Computed values

Crystal	System	Functional	Remark	Result
Si(110), with one F on each top Si atom	etch step (*Si)SiF3 + HF(g) → *SiH + SiF4(g) (HF breaking the last Si-Si back bond; once the site has reacted with 2 F2), 1.25 nm² cell	HSE06-D3(BJ)//r²SCAN+rVV10 with a CCSD(T) cluster correction	not checked against measurements; may include the relief of strain in an etched pit	energy of reaction for infinitely separated reactants and products -2.70 eV; reaction energy from separated reactants to adsorbed products -2.88 eV; desorption energy E_des of the volatile product 0.18 eV
reaction Ru(Me-amd)2(CO)2* + O* → Ru(Me-amd)(CO)2* + CH3NC(CH3)(O)NCH3* on Ru(10-15)	Me-amd: N,N'-dimethylacetamidinate	RPBE//rev-vdW-DF2	this method puts whole depositions too far uphill	ΔE_rxn (species adsorbed separately) 0.12 eV